Within r2SCAN, a Ni atom occupying a Ti lattice site (Ni_Ti) in rock-salt TiC (Fm-3m, no. 225) (remark: not checked against measurements) is found to have a relaxation volume ΔV_rel of -2.9 Å^3, a formation energy sensitivity to equibiaxial tensile strain in the (001) plane, ∂E_form/∂ε of 73 meV/% and a strain coefficient of the formation energy for uniaxial stress along [100], tension positive of 29 meV/%.
Within ωB97M-V//ωB97X-D3(BJ), the capture of a free electron by vapor-phase AlH₃(CO) with dissociation to AlH₃⁻ + CO (remark: not checked against measurements) is found to have a minimum energy thermochemically required for the reaction at 0 K of 0.14 eV.